DFT results

## gaseous Co(SiClF2)(tmeda)Cl, tmeda: tetramethylethylenediamine
PW6B95-D3(BJ)//ωB97X-D3(BJ) results
doublet energy relative to the quartet state: 39.9 kJ mol⁻¹